First-principles data

Formula & Case & Method & Remark & d$_{min}$(Zn–F) [Å] & d$_{max}$(Zn–F) [Å] & Zn–O bond length [Å] & Bond length between surface Zn and adsorbate O [Å] \\
\hline
fluorinated wurtzite ZnO(10$\bar{1}$0) (F coverage 11.9 nm⁻²) & surface Zn atom (bonded to 3 F and O, and to O of the adsorbate; 1.2 Å below the adsorbate-free surface's top heavy atom) beside intact adsorbed HCOOH, coverage = 0.75/nm2 & r2SCAN+rVV10 & the surface is metastable, as it has a lower form; at best metastable, as a reacted form is lower & 1.96 & 2.16 & 2.06 & 2.11 \\